DFT results

hexagonal NbCu₂(11-20) surface (P6/mmm), slab thickness = 10.6 Å by HSE (remark: doubtful: it includes the strain energy of another functional's geometry) -> E_surf 2.26 J/m²
Fr9Bi2Sb (Immm) by HSE -> formation energy referenced to the Fm-3m phases of Fr₃Bi and Fr₃Sb 0.212 meV/atom
RhPt (I41/amd), (110) surface, 6.8 Å film by rev-vdW-DF2 -> work function φ 5.09 eV
cubic Ba₄S₃O (P-43m) by HSE -> computed band gap 3.38 eV